Computed values

* La2Er2Mg2InAl [P4mm, #99]: r2SCAN meta-GGA (remark: 4f moments left out) net moment 0.00 μB per atom
* InMo3N5 [Pmm2, #25]: r2SCAN meta-GGA volume 11.5 Å³ per atom
* CuNiO2 [I41/amd, #141]: r2SCAN+U density 6.70 g/cm³, energy above competing phases 39 meV/atom
* VSi2N4 [P63/mmc, #194], double counting: fixed, bands: pbesol, kelvin: 600: PBEsol+DMFT at 600 K with a fixed double counting, paramagnetic paramagnet's gap by DMFT 0.0 eV, mass enhancement by DMFT 1.86, electronic heat capacity coefficient γ by DMFT, per formula unit 15.1 mJ/(mol K²), paramagnet's largest lasting local moment along one axis by DMFT 0.54 μB, largest instantaneous local moment along one axis by DMFT 1.70 μB
* SnC [P-3m1, #164]: r2SCAN+rVV10 energy of formation 0.05 eV per atom
* NaMgP(001) slab [P4/nmm, #129]: r2SCAN meta-GGA surface energy 0.35 J/m²
* LiMnSi [P4/nmm, #129]: r2SCAN meta-GGA shear modulus 31 GPa, Young's modulus 80 GPa
* Ni3RuSb3 [P6122, #178]: r2SCAN+rVV10 volume 16.2 Å³ per atom